* calcium peroxide in #139: r²SCAN calculated lowest direct bandgap 3.648 eV
* ordered AlP0.5As0.5 in #156, +3% equibiaxial strain in (0001): GW (G₀W₀@PBE) calculated lowest direct bandgap 2.051 eV